First-principles data

- AlN(0001), with three F for every four top Al atoms, surface F atom (bonded to Al; 0.1 Å below the adsorbate-free surface's top heavy atom; one of 4 alike) beside intact adsorbed BCl3, coverage 1.00 per nm²: r2SCAN ΔSCF on r2SCAN+rVV10 geometries (remark: its lab check passed, but had no case like this; the slab has an unscreened polarization field; the slab's own field lowers the top's lines by roughly 0.55 eV against the substrate's; a bond of the surface opens) F 1s binding energy (referenced to the vacuum level of the adsorbate-free surface, calibrated to one measured line) 690.13 eV
- gas-phase ion-pair formation e⁻ + GeCl3(hfac) → GeCl2(hfac)⁺ + Cl⁻ + e⁻, hfac: hexafluoroacetylacetonato: ωB97M-V//ωB97X-D3(BJ) (remark: not checked against measurements) thermochemical threshold at 0 K 6.80 eV
- amorphous indium gallium zinc oxide with an atomic ratio of In:Ga:Zn = 3:2:1, O atom (bonded to 2 In, 1 Ga and 1 Zn at 1.89 to 2.49 Å), sample 3, generated by quenching, no defect introduced: r2SCAN (remark: such values missed their lab check; a learned potential made the glass; the sign means little, as η is near 1) ¹⁷O QCC (C_Q) 2.38 MHz, electric field gradient asymmetry parameter 0.97
- Ru at the bcc Mo Σ11 (113)[1-10] symmetric tilt boundary, one solute per 0.99 nm² of boundary area: r2SCAN (remark: not checked against measurements) surface segregation energy from a substitutional site in bulk Mo, solute at its most stable site on either fracture surface (negative if bound) -1.00 eV